Computed values

| formula | symmetry | case | method | remark | result | observed |
|---|---|---|---|---|---|---|
| Ag1 Li2 P1 | #194 | zinc dopant on a silver site, substitution level 1/6 | DFT (PBEsol) | - | a 4.253 Å; c-axis length 7.640 Å; ⟨d_NN⟩ (dopant site, 9-fold coordination) 2.652 Å; per-atom volume change ΔV/V_0 -0.837 % | - |
| O2 Si1 | #1 | boron dopant on a silicon site (site 3 of 4), substitution level 1/8 | revPBE | - | total magnetization of the cell 1 μB; largest atomic spin magnetic moment 0.375 μB | - |
| Al3 Cu2 In1 | #42 | (110) surface, slab thickness = 8.6 Å | WC | doubtful | electronic DOS in a window of about ±0.2 eV centered on the Fermi energy 0.311 states/eV per atom | - |
| rutile HfO2 | #136 | (001) surface, slab thickness = 8.1 Å | DFT (PBE) | - | conduction band minimum below the vacuum level 2.04 eV | HfO2 (phase not stated): electron affinity 2.7 eV |
| Ir1 Mo1 Si4 Ti2 | #6 | - | DFT (PBE) | doubtful: the average over energy may be far from the value at the Fermi level itself, and can even change the other way | electronic DOS in a window of about ±0.4 eV centered on the Fermi energy 0.636 states/eV per atom | - |
| Al1 As2 Ga3 P2 | #6 | - | DFT (PBEsol) | - | Al–neighbour distance averaged over the 4 closest atoms 2.395 Å; Ga–neighbour distance averaged over the 4 closest atoms 2.409 Å | - |
| PtF4 | Fdd2 | - | DFT (PBE) | - | computed min. direct gap 1.289 eV | - |
| Mg1 Pb1 | #166 | (11-20) surface, slab thickness = 8.9 Å | WC | - | Fermi-level density of states 0.532 states/eV per atom | - |
| S4 Se3 Sn2 Te1 Zr2 | - | ultrathin sheet | PET-OMat-S (machine-learned potential) | - | E_mix (reference: ZrSnS2Se2 and ZrSnS2Te2 sheets of the same type) 1.425 meV atom⁻¹ | - |
| Cd5 Mg3 S6 Se4 Zn2 | #1 | - | HSE06@PBE | - | computed band gap E_g 2.17 eV | - |
| C1 Ge5 Sn2 | #6 | - | r2SCAN meta-GGA | - | electronic DOS in a window of about ±0.4 eV centered on the Fermi energy 0.216 states/eV per atom | - |
| Mo4 Nb3 | #12 | (110) surface, slab thickness = 13.1 Å | DFT (PBEsol) | - | mean nearest-neighbor separation 2.645 Å; slab thickness between the outermost nuclei 12.05 Å; closest atom–atom distance 2.509 Å | - |
| Al1 As2 Ga10 In1 P10 | #1 | - | DFT (PBE) | doubtful: it includes the strain energy of another functional's geometry | formation enthalpy -0.24 eV atom⁻¹ | - |
| Ag1 Al1 | #6 | neutral silver vacancy (site 4 of 4), 32 atoms/cell | r2SCAN meta-GGA | - | electronic DOS in a window of about ±0.4 eV centered on the Fermi energy 0.304 states/eV per atom | - |
| fcc Cu | - | neutral copper vacancy, 27 atoms/cell | DFT (PBE) | - | electronic DOS in a window of about ±0.4 eV centered on the Fermi energy 0.284 states/eV per atom | - |
| C2 Nb1 Si1 | #160 | aluminum dopant on a silicon site, substitution level 1/7 | DFT (PBE) | - | electronic DOS in a window of about ±0.4 eV centered on the Fermi energy 0.378 states/eV per atom | - |
| HfZrCN | R3m | neutral Hf-on-Zr antisite, 28-atom cell, from the pure elements | MACE-MPA-0 (machine-learned potential) | - | energy of formation -0.23 eV | - |
| Al1 Ga2 P3 | #9 | - | GW (G0W0@PBEsol) | - | computed band gap E_g 2.22 eV | - |
| In1 N2 Sc1 | - | (010)-oriented film, roughly 9 Å in thickness, outermost Sc sites occupied by Ga | DFT (PBE) | - | computed min. direct gap 0.452 eV | - |
| Al2 Ga1 In1 O6 | #8 | neutral antisite indium on the aluminum sublattice (site 1 of 2), 30-atom supercell, referenced to the pure elements | DFT (PBEsol) | - | energy of formation 4.37 eV | - |
| orthorhombic IrSi | - | (001) surface, slab thickness = 6.3 Å | DFT (PBE) | - | electronic DOS in a window of about ±0.2 eV centered on the Fermi energy 0.461 states/eV per atom | - |
| MgCdHg3S5 | Imm2 | (100) surface, 8.3 Å film | DFT (PBEsol) | - | conduction band minimum below the vacuum level 4.64 eV | - |
| periclase (MgO) | - | (001) surface, slab thickness = 16.8 Å | HSE06 hybrid DFT | - | computed band gap E_g 5.03 eV | bulk MgO (rock-salt, Fm-3m): band gap 7.8 eV (approximate) |
| C1 Ge1 Si2 | #115 | - | DFT (PBE) | doubtful: the cell and its end members may not have kept one structure | mixing energy relative to SiC and SiGe in the F-43m structure 428.8 meV atom⁻¹ | - |